DFT results

At the r2SCAN+rVV10 level, a surface Al atom (bonded to 4 O, and to C of the adsorbate; 1.6 Å below the adsorbate-free surface's top heavy atom) beside intact adsorbed MgCp2 on am-Al2O3 with a surface OH concentration of 7.2 per nm² (areal coverage of 0.90 per square nanometer) (remark: one small patch, and a learned potential made the glass; the surface is metastable, as it has a lower form; partly dissociated, with a bond stretched by over 18%; a bond of the surface opens) shows a min. Al-O bond distance of 1.87 angstrom, a maximum Al–O bond length of 1.96 angstrom and an Al(surface)-C(adsorbate) bond distance of 2.08 angstrom.